{"compound": "orthorhombic C4H10N2O4", "space_group": "Pccn", "system": "(010) in-plane biaxial strain of +1%", "method": "r2SCAN+D3(BJ)-ATM", "CBM effective mass [m₀]": 2.91}
{"compound": "orthorhombic magnesium silicon nitride", "space_group": "Pna21", "system": "+1.6% [001] uniaxial strain", "method": "TASK", "CBM effective mass [m₀]": 0.37}